Simulation summary

According to MGGAC, CaHOBr (space group P63mc) has a mh* (harmonic average over directions) of 1.148 m_e.
At the DFT (LDA) level, sodium aluminum fluoride (space group I4/mmm) (at 10 GPa) shows a calculated bandgap energy of 5.51 eV.
At the DFT (PBEsol) level, Ca2LuNi7P3 (space group I-4m2) (on the lattice of Ca2LuPt7P3) shows a N(E) within ~0.4 eV of EF of 0.655 states/eV per atom.
According to PET-MAD-S 1.6+D3(BJ) (machine-learned potential), BaLuLiTe3 (space group P21/m) (remark: without LO-TO splitting) has a maximum zone-center phonon frequency (no LO-TO splitting) of 357 cm⁻¹.
At the r²SCAN+D3(BJ) level, Ga4Al4TeSe7 (space group P3m1) (+1.5% biaxial strain in the (0001) plane, other dimensions held) shows an effective mass of electrons of 0.56 m_e.
At the DFT (PBEsol) level, Hf3VNi4 (space group P4/mmm) shows a total magnetic moment per atom of 0.21 μB per atom.
According to r²SCAN+D3(BJ)-ATM, C6H12Se2 (space group P-1) (at 1.5 GPa) (remark: doubtful) has a mh* (harmonic average over directions) of 3.653 m_e.
According to DFT (r2SCAN), CaMnAlIn2 (space group P4/mmm) (on the lattice of BaMnAlIn2) (remark: doubtful) has a total magnetic moment per atom of 0.40 μB per atom.
At the optPBE-vdW level, Co2Fe5Ni5 (space group C2/m) shows a total magnetic moment per atom of 1.60 μB per atom.
At the MACE-MPA-0 (machine-learned potential) level, Ta2Pt2GeSi (space group Pmc21) shows a V/N of 15.5 Å^3/atom.
According to r²SCAN+rVV10, Ge3S2Te4 (space group P3m1) has a cell parameter a of 3.668 Å, a lattice constant c of 19.61 Å, a mass density of 5.760 g/cm^3, a mean nearest-neighbor separation of 2.656 Å, a shortest center-to-vertex distance in the Ge coordination polyhedron of 2.490 Å and a maximum distance from Ge to its first-shell neighbors of 2.784 Å.
At the CHGNet 0.3.0 (machine-learned potential) level, VMoF6 (space group P4/mmm) (P4/mmm order with 67% unlike pairs) shows a V/N of 16.9 Å^3/atom.